Relaxed structures from a DFT study of these cases:
- a Si dangling bond (backed by three Si, a centre of the Pb family) with added OH near the interface of SiO2 on Si(001) (model 3)
- a Si dangling bond (backed by three Si, a centre of the Pb family) near the interface of SiO2 on Si(001) (model 3)

They can include metastable forms and reference structures, such as a clean host or a free molecule. Learned potentials proposed many of the starting structures, and made any amorphous part.

A periodic cell (H6O70Si133, charge +2), relaxed in r2SCAN:
209
Lattice="10.8886 0 0 0 10.8886 0 0.5359 0.1607 30.0152" pbc="T T T"
O 2.803 8.206 0.142
O 8.318 2.712 0.24
Si 4.378 4.115 0.622
Si 1.646 7.114 0.583
Si 3.93 9.325 0.6
Si 1.275 1.298 0.697
Si 9.129 9.104 0.736
Si 7.245 1.568 0.752
Si 9.427 3.789 0.819
Si 7.438 7.389 0.76
Si 2.804 5.427 1.844
Si 2.829 0.052 1.948
Si 5.566 8.225 1.938
Si 5.666 2.78 2.04
Si 8.311 5.533 1.961
Si 0.083 8.22 1.961
Si 8.296 10.856 2.092
Si 0.044 2.638 2.167
Si 4.218 1.402 3.314
Si 1.475 4.11 3.319
Si 4.207 6.782 3.253
Si 1.45 9.588 3.326
Si 6.968 4.179 3.383
Si 9.703 6.807 3.368
Si 6.83 9.584 3.402
Si 9.623 1.29 3.507
Si 2.841 8.179 4.631
Si 2.849 2.758 4.684
Si 0.148 5.457 4.737
Si 5.548 5.49 4.715
Si 8.27 8.188 4.686
Si 5.521 0.065 4.76
Si 8.281 2.762 4.753
Si 0.142 10.866 4.806
Si 1.498 1.396 6.084
Si 6.902 1.419 6.103
Si 4.199 4.119 6.067
Si 9.661 4.105 6.098
Si 1.505 6.844 6.059
Si 6.918 6.846 6.076
Si 4.162 9.545 6.058
Si 9.62 9.521 6.101
Si 2.849 5.485 7.438
Si 8.281 5.473 7.438
Si 5.546 8.212 7.43
Si 11.007 8.175 7.436
Si 8.274 10.926 7.444
Si 11.015 2.738 7.451
Si 5.553 2.779 7.455
Si 2.836 10.916 7.451
Si 4.202 1.408 8.798
Si 9.638 1.392 8.818
Si 1.49 4.104 8.787
Si 6.921 4.124 8.822
Si 4.204 6.85 8.812
Si 9.652 6.823 8.801
Si 1.459 9.554 8.802
Si 6.895 9.579 8.798
Si 11.015 5.443 10.142
Si 8.265 8.197 10.127
Si 5.555 0.073 10.17
Si 2.853 2.769 10.171
Si 8.279 2.76 10.19
Si 5.565 5.492 10.184
Si 2.83 8.212 10.171
Si 10.998 10.915 10.175
Si 1.501 1.39 11.514
Si 9.658 4.125 11.536
Si 1.491 6.782 11.499
Si 6.935 6.854 11.533
Si 9.603 9.549 11.499
Si 4.176 9.624 11.514
Si 6.899 1.423 11.57
Si 4.205 4.133 11.557
Si 10.93 8.093 12.775
Si 5.561 8.272 12.819
Si 11.048 2.762 12.862
Si 2.873 5.505 12.947
Si 8.3 5.484 12.908
Si 2.826 10.949 12.941
Si 8.253 10.908 12.893
Si 5.542 2.801 12.961
Si 1.384 9.432 14.066
Si 9.695 1.38 14.173
Si 4.265 6.971 14.241
Si 1.512 4.07 14.28
Si 6.925 4.195 14.307
Si 9.627 6.848 14.298
Si 6.874 9.556 14.27
Si 4.179 1.452 14.358
Si 10.92 10.71 15.438
Si 8.308 2.72 15.547
Si 11.069 5.507 15.62
Si 5.742 5.785 15.64
Si 2.75 8.251 15.559
Si 8.241 8.219 15.658
Si 5.567 10.963 15.677
Si 3.032 3.003 15.757
O 1.361 0.459 16.201
Si 9.854 3.925 16.725
Si 4.214 4.657 16.871
Si 4.04 9.658 16.906
Si 9.396 9.752 16.941
Si 7.263 1.153 16.954
Si 1.794 6.609 16.952
O 2.419 2.482 17.26
Si 6.913 7.108 17.253
O 3.004 5.623 17.45
O 8.357 10.926 17.451
Si 1.782 1.06 17.599
H 10.388 3.396 18.003
O 3.075 10.875 18.043
O 5.054 4.028 18.118
O 6.729 1.971 18.255
O 1.093 7.242 18.269
O 9.988 8.993 18.271
Si 5.397 8.511 18.404
O 0.584 1.022 18.64
O 7.651 4.407 18.824
H 3.577 0.23 18.852
Si 6.343 3.417 18.872
O 9.577 6.412 18.939
Si 10.614 7.676 19.006
Si 8.004 5.99 19.135
O 6.017 9.81 19.215
O 4.748 7.528 19.539
Si 11.015 1.15 20.212
O 9.407 1.093 20.441
O 5.872 3.175 20.378
O 11.016 8.096 20.507
O 4.695 0.804 20.591
O 0.706 2.563 20.682
O 7.704 6.244 20.711
Si 5.695 10.407 20.699
O 3.275 2.926 20.943
O 0.762 10.713 20.897
Si 4.748 2.344 21.19
Si 4.559 7.685 21.158
O 7.067 10.927 21.327
O 1.634 4.948 21.391
O 3.04 7.275 21.509
O 4.922 9.237 21.513
Si 10.934 9.377 21.501
Si 8.633 0.244 21.615
Si 1.824 3.333 21.565
O 9.351 9.686 21.689
O 5.538 6.714 21.974
Si 7.005 6.076 22.185
Si 2.364 6.049 22.335
O 6.935 4.521 22.634
O 5.234 2.441 22.724
O 0.771 9.082 22.891
O 8.78 1.002 23.017
O 1.605 2.791 23.06
O 3.531 5.223 23.092
O 7.732 6.92 23.351
O 1.385 6.623 23.47
Si 6.191 3.439 23.6
H 1.988 3.234 23.827
Si 0.671 7.953 24.045
O 10.034 7.59 24.303
O 7.213 2.519 24.435
Si 8.122 1.182 24.486
O 5.305 4.258 24.671
Si 3.927 5.088 24.652
Si 8.565 7.145 24.728
O 7.236 10.753 24.863
O 2.71 4.219 25.287
O 4.092 6.542 25.319
O 1.339 8.496 25.387
O 9.345 1.407 25.51
O 8.628 5.739 25.539
O 7.967 8.329 25.662
O 5.457 8.812 25.688
H 2.8 10.523 25.817
Si 6.904 9.534 25.896
O 0.757 2.687 26.154
Si 4.583 7.64 26.413
Si 2.158 9.378 26.471
Si 10.167 2.207 26.645
Si 2.034 3.563 26.607
O 9.345 3.563 27.003
Si 8.956 5.14 27.012
O 3.296 8.368 27.073
O 3.138 2.614 27.299
O 5.305 4.153 27.422
O 6.938 10.188 27.385
O 5.464 6.828 27.513
O 1.651 4.77 27.601
O 10.194 6.001 27.644
O 1.144 9.931 27.607
O 5.386 1.447 27.733
O 10.374 1.157 27.866
O 7.629 5.318 27.91
Si 4.576 2.817 28.002
Si 6.038 5.436 28.115
Si 6.163 0.223 28.468
Si 0.579 5.529 28.537
Si 11.034 10.744 28.585
O 9.911 9.724 29.174
O 1.363 6.74 29.271
H 7.68 7.32 29.342
O 5.11 10.177 29.276
O 7.224 0.909 29.472
O 4.396 3.112 29.59
O 10.897 4.467 29.607
H 2.313 2.38 29.69
O 5.732 5.372 29.714
O 0.924 0.33 29.92

A periodic cell (H6O70Si133), relaxed in r2SCAN:
209
Lattice="10.8886 0 0 0 10.8886 0 0.5359 0.1607 30.0152" pbc="T T T"
O 2.821 8.2 0.135
O 8.331 2.709 0.235
Si 4.399 4.113 0.622
Si 1.665 7.11 0.593
Si 3.946 9.321 0.608
Si 1.289 1.301 0.705
Si 9.149 9.103 0.745
Si 7.259 1.565 0.758
Si 9.438 3.783 0.829
Si 7.456 7.388 0.767
Si 2.823 5.421 1.843
Si 2.842 0.047 1.949
Si 5.583 8.223 1.942
Si 5.684 2.78 2.039
Si 8.329 5.529 1.964
Si 0.102 8.216 1.964
Si 8.309 10.855 2.093
Si 0.052 2.631 2.174
Si 4.233 1.401 3.317
Si 1.493 4.103 3.322
Si 4.225 6.777 3.26
Si 1.466 9.585 3.335
Si 6.986 4.175 3.391
Si 9.721 6.805 3.373
Si 6.846 9.582 3.408
Si 9.637 1.282 3.519
Si 2.858 8.175 4.634
Si 2.866 2.755 4.689
Si 0.168 5.454 4.737
Si 5.565 5.485 4.719
Si 8.288 8.185 4.69
Si 5.537 0.063 4.762
Si 8.297 2.758 4.758
Si 0.158 10.863 4.813
Si 1.516 1.393 6.093
Si 6.918 1.417 6.111
Si 4.215 4.115 6.076
Si 9.682 4.102 6.099
Si 1.523 6.841 6.067
Si 6.937 6.842 6.081
Si 4.179 9.543 6.063
Si 9.638 9.518 6.11
Si 2.867 5.483 7.445
Si 8.304 5.47 7.439
Si 0.136 8.172 7.444
Si 5.565 8.21 7.432
Si 0.144 2.739 7.454
Si 5.569 2.776 7.462
Si 2.853 10.911 7.456
Si 8.291 10.925 7.45
Si 4.216 1.406 8.807
Si 9.656 1.394 8.825
Si 1.504 4.104 8.796
Si 6.946 4.123 8.824
Si 4.226 6.848 8.819
Si 9.671 6.819 8.808
Si 1.476 9.552 8.811
Si 6.913 9.575 8.805
Si 8.284 8.195 10.132
Si 5.574 0.071 10.175
Si 2.867 2.768 10.173
Si 8.3 2.761 10.201
Si 11.03 5.441 10.155
Si 5.594 5.49 10.182
Si 2.849 8.207 10.179
Si 11.016 10.917 10.178
Si 1.509 1.398 11.522
Si 4.23 4.136 11.546
Si 1.512 6.78 11.512
Si 6.959 6.85 11.544
Si 4.194 9.622 11.525
Si 9.615 9.554 11.499
Si 6.917 1.417 11.578
Si 9.674 4.125 11.561
Si 10.941 8.099 12.77
Si 5.584 8.271 12.829
Si 11.065 2.754 12.882
Si 2.9 5.487 12.943
Si 8.315 5.491 12.936
Si 8.279 10.91 12.905
Si 2.839 10.956 12.941
Si 5.561 2.807 12.954
Si 1.393 9.442 14.065
Si 9.665 1.411 14.202
Si 4.286 6.962 14.24
Si 1.526 4.095 14.284
Si 6.952 4.158 14.323
Si 9.686 6.843 14.312
Si 6.896 9.554 14.288
Si 4.2 1.455 14.356
Si 10.91 10.727 15.422
Si 2.754 8.238 15.538
Si 8.404 2.812 15.603
Si 11.039 5.421 15.62
Si 5.773 5.772 15.636
Si 5.592 0.091 15.684
Si 3.047 3.01 15.743
Si 8.268 8.201 15.666
O 1.338 0.495 16.191
Si 7.288 1.228 16.936
Si 9.416 4.43 16.945
Si 4.21 4.677 16.861
Si 1.75 6.591 16.895
Si 4.055 9.64 16.882
Si 9.387 9.777 16.939
O 2.456 2.483 17.255
Si 6.98 7.042 17.264
O 2.99 5.64 17.418
O 8.351 10.957 17.442
Si 1.776 1.083 17.586
H 10.193 3.645 17.968
O 3.028 10.861 18.036
O 5.023 4.061 18.135
O 1.085 7.276 18.218
O 6.689 1.986 18.259
O 9.992 9.046 18.287
Si 5.419 8.483 18.364
O 0.584 1.075 18.643
H 3.511 0.176 18.862
Si 6.262 3.399 18.928
Si 10.648 7.735 19.011
O 7.53 4.378 19.124
Si 8.058 5.945 19.125
O 9.614 6.501 19.118
O 6.005 9.78 19.226
O 4.748 7.504 19.509
Si 10.96 1.205 20.185
O 9.352 1.079 20.4
O 5.688 3.079 20.388
O 11.152 8.206 20.48
O 4.624 0.696 20.687
O 0.56 2.637 20.699
O 7.727 6.309 20.723
Si 5.684 10.343 20.712
O 0.75 10.827 20.946
O 3.135 2.776 21.067
Si 4.573 7.622 21.121
Si 4.636 2.243 21.248
O 7.047 10.895 21.344
O 1.625 4.955 21.352
O 3.041 7.263 21.491
O 4.978 9.144 21.545
Si 10.972 9.446 21.494
Si 8.616 0.227 21.588
Si 1.703 3.341 21.591
O 9.373 9.688 21.679
O 5.494 6.595 21.939
Si 6.997 6.034 22.136
Si 2.343 6.051 22.303
O 6.944 4.463 22.58
O 5.178 2.402 22.767
O 0.787 9.138 22.904
O 8.773 0.992 22.995
O 1.387 2.904 23.109
O 3.476 5.202 23.09
O 1.351 6.638 23.426
O 7.641 6.865 23.377
Si 6.179 3.418 23.566
H 1.861 3.304 23.846
Si 0.634 7.964 24.002
O 9.98 7.617 24.196
O 7.197 2.504 24.422
Si 8.125 1.181 24.461
O 5.319 4.28 24.634
Si 3.928 5.087 24.629
Si 8.543 7.132 24.69
O 7.256 10.746 24.867
O 2.733 4.217 25.308
O 4.094 6.548 25.287
O 1.26 8.442 25.397
O 9.352 1.426 25.482
O 8.687 5.742 25.524
O 7.962 8.308 25.656
O 5.456 8.82 25.695
H 2.743 10.473 25.732
Si 6.914 9.525 25.893
O 0.77 2.686 26.164
Si 4.575 7.637 26.391
Si 2.116 9.346 26.433
Si 10.17 2.208 26.63
Si 2.051 3.558 26.617
O 9.354 3.565 26.999
Si 8.975 5.146 27.001
O 3.274 8.358 27.035
O 3.149 2.601 27.31
O 5.319 4.139 27.407
O 6.955 10.177 27.385
O 5.442 6.817 27.497
O 1.665 4.763 27.612
O 1.14 9.932 27.585
O 5.4 1.433 27.727
O 10.208 5.996 27.657
O 10.363 1.146 27.844
O 7.631 5.335 27.871
Si 4.594 2.806 28.001
Si 6.041 5.432 28.097
Si 6.18 0.213 28.47
Si 0.593 5.521 28.551
Si 11.04 10.746 28.575
O 9.929 9.726 29.178
O 1.377 6.735 29.277
H 7.703 7.316 29.348
O 5.126 10.168 29.276
O 7.239 0.908 29.469
O 4.427 3.105 29.586
O 10.913 4.455 29.613
H 2.339 2.4 29.718
O 5.748 5.365 29.696
O 0.95 0.349 29.887

A periodic cell (H6O70Si133, charge +1, net moment 1 μB), relaxed in HSE06:
209
Lattice="10.8886 0 0 0 10.8886 0 0.5359 0.1607 30.0152" pbc="T T T"
O 2.82 8.195 0.172
O 8.32 2.713 0.272
Si 4.394 4.122 0.643
Si 1.664 7.104 0.618
Si 3.941 9.316 0.637
Si 1.287 1.289 0.727
Si 7.251 1.567 0.782
Si 7.459 7.388 0.803
Si 9.15 9.107 0.768
Si 9.431 3.783 0.855
Si 2.824 5.426 1.87
Si 2.83 0.035 1.977
Si 8.324 5.527 1.993
Si 0.097 8.211 1.983
Si 5.58 8.22 1.965
Si 5.672 2.777 2.058
Si 8.303 10.855 2.111
Si 0.05 2.626 2.188
Si 4.224 1.396 3.332
Si 1.489 4.1 3.335
Si 4.222 6.777 3.282
Si 6.975 4.172 3.407
Si 9.716 6.802 3.391
Si 1.457 9.575 3.356
Si 6.842 9.581 3.423
Si 9.633 1.28 3.532
Si 2.852 8.17 4.648
Si 2.858 2.751 4.698
Si 0.164 5.449 4.748
Si 5.559 5.482 4.732
Si 8.281 8.182 4.697
Si 5.53 0.06 4.771
Si 8.289 2.754 4.765
Si 0.149 10.859 4.823
Si 1.508 1.389 6.096
Si 6.911 1.413 6.115
Si 4.207 4.111 6.081
Si 9.675 4.097 6.103
Si 1.517 6.834 6.073
Si 6.93 6.839 6.087
Si 4.171 9.54 6.069
Si 9.628 9.513 6.114
Si 2.859 5.476 7.446
Si 8.296 5.465 7.437
Si 5.556 8.206 7.432
Si 11.016 8.166 7.44
Si 8.282 10.919 7.449
Si 0.135 2.732 7.454
Si 5.561 2.771 7.459
Si 2.845 10.907 7.455
Si 4.208 1.402 8.799
Si 9.646 1.386 8.819
Si 1.496 4.097 8.79
Si 6.936 4.118 8.816
Si 4.215 6.843 8.814
Si 9.662 6.814 8.8
Si 1.466 9.547 8.802
Si 6.903 9.572 8.8
Si 11.021 5.437 10.14
Si 8.273 8.187 10.117
Si 5.562 0.067 10.163
Si 2.861 2.761 10.163
Si 8.287 2.754 10.185
Si 5.583 5.485 10.17
Si 2.835 8.203 10.166
Si 11.006 10.908 10.167
Si 1.504 1.387 11.503
Si 4.221 4.131 11.533
Si 9.663 4.119 11.534
Si 1.498 6.774 11.496
Si 6.946 6.846 11.525
Si 9.607 9.54 11.483
Si 4.179 9.617 11.505
Si 6.906 1.415 11.561
Si 11.056 2.753 12.845
Si 10.931 8.088 12.759
Si 5.566 8.264 12.802
Si 5.551 2.8 12.94
Si 2.893 5.49 12.921
Si 8.303 5.481 12.904
Si 2.829 10.945 12.922
Si 8.261 10.895 12.873
Si 1.382 9.437 14.047
Si 9.671 1.387 14.146
Si 1.521 4.083 14.244
Si 4.271 6.964 14.221
Si 4.184 1.449 14.331
Si 6.931 4.178 14.298
Si 9.644 6.841 14.29
Si 6.873 9.549 14.253
Si 10.895 10.714 15.398
Si 8.342 2.737 15.521
Si 2.744 8.241 15.527
Si 11.072 5.467 15.568
Si 5.744 5.777 15.624
Si 8.229 8.203 15.639
Si 3.032 3.001 15.718
Si 5.571 10.968 15.653
O 1.316 0.459 16.19
Si 9.683 4.112 16.799
Si 4.197 4.66 16.842
Si 7.266 1.188 16.91
Si 1.764 6.595 16.895
Si 4.034 9.653 16.872
Si 9.368 9.758 16.9
O 2.436 2.464 17.218
Si 6.908 7.098 17.247
O 2.985 5.628 17.405
O 8.339 10.938 17.411
Si 1.768 1.066 17.568
H 10.32 3.477 17.98
O 3.049 10.855 18
O 5.026 4.042 18.104
O 6.716 2.001 18.212
O 1.06 7.239 18.21
O 9.974 9.006 18.229
Si 5.382 8.508 18.386
O 0.602 1.062 18.644
H 3.537 0.19 18.815
Si 6.303 3.421 18.863
O 7.586 4.425 18.907
O 9.558 6.45 18.976
Si 10.605 7.698 18.967
Si 7.991 6 19.143
O 5.983 9.809 19.209
O 4.737 7.534 19.535
Si 11.005 1.18 20.201
O 9.399 1.105 20.438
O 5.809 3.139 20.356
O 11.049 8.146 20.451
O 4.67 0.775 20.629
O 0.666 2.592 20.702
O 7.707 6.278 20.726
Si 5.686 10.393 20.696
O 0.76 10.753 20.894
O 3.236 2.89 20.988
Si 4.715 2.318 21.199
Si 4.563 7.677 21.15
O 7.066 10.914 21.304
O 1.633 4.953 21.404
O 3.046 7.271 21.514
O 4.938 9.219 21.524
Si 10.942 9.402 21.464
Si 8.628 0.241 21.597
Si 1.792 3.338 21.585
O 9.359 9.691 21.66
O 5.532 6.701 21.971
Si 7.004 6.079 22.183
Si 2.359 6.059 22.341
O 6.927 4.521 22.625
O 5.224 2.439 22.723
O 0.771 9.097 22.857
O 8.76 0.975 23.013
O 1.549 2.82 23.084
O 3.51 5.233 23.115
O 7.717 6.905 23.373
O 1.368 6.644 23.459
Si 6.183 3.438 23.586
H 1.944 3.258 23.843
Si 0.66 7.982 24.018
O 10.021 7.635 24.277
O 7.208 2.518 24.415
Si 8.119 1.185 24.481
O 5.298 4.25 24.662
Si 3.925 5.087 24.664
Si 8.569 7.161 24.729
O 7.236 10.767 24.896
O 2.713 4.227 25.314
O 4.11 6.537 25.328
O 1.329 8.53 25.356
O 9.349 1.435 25.49
O 8.678 5.767 25.553
O 7.964 8.341 25.664
O 5.46 8.813 25.719
H 2.802 10.533 25.826
Si 6.903 9.542 25.919
O 0.767 2.684 26.174
Si 4.579 7.636 26.425
Si 2.147 9.384 26.461
Si 10.167 2.211 26.642
Si 2.039 3.565 26.63
O 9.356 3.573 27
Si 8.973 5.151 27.023
O 3.276 8.361 27.054
O 3.147 2.622 27.32
O 5.323 4.144 27.436
O 6.931 10.191 27.408
O 5.444 6.819 27.531
O 1.644 4.761 27.625
O 1.129 9.928 27.594
O 10.203 5.997 27.684
O 10.358 1.141 27.846
O 5.38 1.442 27.771
O 7.63 5.335 27.891
Si 4.583 2.821 28.027
Si 6.043 5.434 28.126
Si 6.165 0.223 28.503
Si 0.586 5.518 28.576
Si 11.035 10.747 28.585
O 9.931 9.729 29.205
O 1.382 6.717 29.309
O 5.123 10.174 29.316
H 7.708 7.307 29.387
O 7.226 0.915 29.497
O 4.4 3.132 29.605
O 10.901 4.46 29.64
O 5.754 5.365 29.723
H 2.368 2.385 29.757
O 0.948 0.358 29.89

A periodic cell (H6O70Si133, charge +2), relaxed in HSE06:
209
Lattice="10.8886 0 0 0 10.8886 0 0.5359 0.1607 30.0152" pbc="T T T"
O 2.809 8.197 0.175
O 8.309 2.715 0.273
Si 4.383 4.12 0.643
Si 1.653 7.106 0.613
Si 3.932 9.318 0.632
Si 1.279 1.29 0.724
Si 7.242 1.567 0.78
Si 9.421 3.786 0.848
Si 7.447 7.391 0.801
Si 9.14 9.108 0.767
Si 2.813 5.428 1.868
Si 2.823 0.039 1.974
Si 8.313 5.529 1.989
Si 0.086 8.213 1.981
Si 5.569 8.223 1.964
Si 5.662 2.777 2.057
Si 8.294 10.857 2.112
Si 0.041 2.631 2.183
Si 4.213 1.399 3.331
Si 1.476 4.105 3.333
Si 4.21 6.782 3.278
Si 6.963 4.177 3.403
Si 9.704 6.805 3.388
Si 1.447 9.58 3.351
Si 6.829 9.585 3.421
Si 9.622 1.287 3.529
Si 2.84 8.175 4.645
Si 2.846 2.755 4.694
Si 0.149 5.453 4.746
Si 5.547 5.487 4.729
Si 8.268 8.186 4.694
Si 5.518 0.064 4.771
Si 8.278 2.76 4.761
Si 0.139 10.864 4.819
Si 1.495 1.395 6.093
Si 6.899 1.419 6.11
Si 4.194 4.117 6.076
Si 9.657 4.105 6.104
Si 1.503 6.84 6.069
Si 6.916 6.846 6.084
Si 4.157 9.545 6.068
Si 9.616 9.519 6.108
Si 11.01 2.738 7.449
Si 2.846 5.483 7.439
Si 8.277 5.473 7.441
Si 5.543 8.212 7.43
Si 11.002 8.173 7.435
Si 8.269 10.925 7.443
Si 5.548 2.778 7.455
Si 2.832 10.915 7.455
Si 4.197 1.41 8.798
Si 9.631 1.392 8.813
Si 1.484 4.104 8.784
Si 6.913 4.125 8.82
Si 9.647 6.826 8.8
Si 4.197 6.851 8.81
Si 1.45 9.553 8.799
Si 6.89 9.582 8.795
Si 11.009 5.445 10.132
Si 8.258 8.202 10.118
Si 5.551 0.075 10.162
Si 2.845 2.77 10.16
Si 8.271 2.758 10.179
Si 5.554 5.493 10.176
Si 2.821 8.211 10.163
Si 10.99 10.917 10.165
Si 1.496 1.39 11.499
Si 4.187 4.137 11.548
Si 9.649 4.127 11.518
Si 1.479 6.784 11.492
Si 6.926 6.858 11.515
Si 4.166 9.625 11.498
Si 9.593 9.558 11.49
Si 6.892 1.427 11.562
Si 11.041 2.764 12.833
Si 10.921 8.102 12.758
Si 5.55 8.272 12.797
Si 5.527 2.803 12.941
Si 2.86 5.513 12.941
Si 8.289 5.487 12.879
Si 2.82 10.949 12.921
Si 8.24 10.908 12.887
Si 1.379 9.438 14.049
Si 9.7 1.385 14.152
Si 4.256 6.979 14.226
Si 4.17 1.45 14.335
Si 1.496 4.059 14.265
Si 6.902 4.213 14.272
Si 9.602 6.861 14.266
Si 6.855 9.552 14.253
Si 10.91 10.706 15.418
Si 8.266 2.719 15.492
Si 2.746 8.258 15.541
Si 11.059 5.541 15.577
Si 5.727 5.792 15.623
Si 8.21 8.211 15.638
Si 3.024 2.992 15.735
Si 5.551 10.96 15.654
O 1.335 0.427 16.221
Si 9.881 3.885 16.613
Si 4.203 4.652 16.844
Si 7.251 1.148 16.92
Si 1.793 6.611 16.926
Si 4.033 9.66 16.902
Si 9.374 9.743 16.901
O 2.417 2.46 17.229
Si 6.895 7.106 17.246
O 2.989 5.614 17.416
O 8.351 10.93 17.406
Si 1.78 1.05 17.598
H 10.483 3.28 17.825
O 3.075 10.866 18.032
O 5.058 4.031 18.084
O 6.729 1.983 18.209
O 1.076 7.235 18.234
O 9.978 8.982 18.221
Si 5.389 8.514 18.405
O 0.603 1.05 18.658
H 3.572 0.216 18.842
Si 6.344 3.42 18.837
O 7.657 4.406 18.777
O 9.568 6.412 18.907
Si 10.602 7.678 18.97
Si 8 5.984 19.121
O 6.012 9.811 19.206
O 4.745 7.539 19.543
Si 11.028 1.165 20.229
O 5.876 3.175 20.341
O 9.421 1.115 20.46
O 11.01 8.112 20.462
O 4.703 0.81 20.576
O 0.72 2.571 20.707
O 7.713 6.215 20.698
Si 5.701 10.415 20.69
O 3.288 2.934 20.934
O 0.765 10.716 20.89
Si 4.76 2.349 21.169
Si 4.575 7.695 21.164
O 7.076 10.936 21.302
O 1.653 4.949 21.421
O 3.063 7.273 21.523
O 4.93 9.25 21.508
Si 10.928 9.377 21.473
Si 8.637 0.246 21.613
Si 1.848 3.336 21.581
O 9.348 9.686 21.653
O 5.574 6.742 21.971
Si 7.028 6.078 22.184
Si 2.381 6.058 22.358
O 6.927 4.529 22.638
O 5.251 2.444 22.696
O 0.757 9.073 22.859
O 8.777 0.966 23.029
O 1.653 2.778 23.069
O 3.544 5.24 23.119
O 7.782 6.907 23.341
O 1.393 6.641 23.475
Si 6.192 3.435 23.594
H 2.004 3.23 23.843
Si 0.681 7.975 24.041
O 10.053 7.614 24.336
O 7.217 2.512 24.413
Si 8.122 1.177 24.495
O 5.296 4.226 24.673
Si 3.933 5.08 24.676
Si 8.583 7.153 24.736
O 7.231 10.762 24.895
O 2.707 4.224 25.306
O 4.12 6.525 25.344
O 1.371 8.557 25.349
O 9.348 1.424 25.505
O 8.651 5.755 25.555
O 7.958 8.336 25.65
O 5.455 8.808 25.721
Si 6.899 9.536 25.919
H 2.836 10.55 25.878
O 0.763 2.683 26.171
Si 4.584 7.632 26.439
Si 2.168 9.393 26.483
Si 2.035 3.564 26.627
Si 10.168 2.208 26.65
O 9.352 3.567 27.004
Si 8.967 5.145 27.025
O 3.283 8.353 27.074
O 3.146 2.624 27.314
O 5.321 4.147 27.442
O 6.928 10.188 27.407
O 5.455 6.822 27.544
O 1.642 4.759 27.624
O 1.13 9.921 27.606
O 10.201 5.996 27.67
O 5.379 1.444 27.771
O 10.366 1.143 27.857
O 7.633 5.327 27.908
Si 4.58 2.821 28.026
Si 6.045 5.432 28.135
Si 6.161 0.221 28.5
Si 0.58 5.519 28.569
Si 11.034 10.742 28.592
O 9.923 9.728 29.206
O 1.373 6.718 29.306
O 5.116 10.174 29.313
H 7.694 7.312 29.385
O 7.221 0.909 29.499
O 4.39 3.13 29.606
O 10.889 4.465 29.636
H 2.351 2.382 29.746
O 5.75 5.363 29.733
O 0.939 0.347 29.906
